First-principles data

At the DFT-r2SCAN level, cubic RhPdYMg (F-43m, no. 216) (remark: doubtful: the average over energy may be far from the value at the Fermi level itself, and can even change the other way) shows an average DOS within approximately ±0.2 eV of the Fermi level of 0.458 states/eV per atom.
At the DFT (LDA) level, hexagonal ZnV4GeC2 (P-6m2, no. 187) shows an average DOS within approximately ±0.2 eV of the Fermi level of 0.555 states/eV per atom.